22Ga2O3·34.1SiO2·24.4WO3·19.5ZnO glass
functional: r2SCAN+rVV10
remark: a learned potential made the glass
mass density (ρ): 4.516 g/cm^3
tensile modulus: 60.0 GPa
average number of nearest neighbors per cation: 4.36
average bond distance: 1.813 angstrom
energy of formation ΔE_f: -2.27 eV atom⁻¹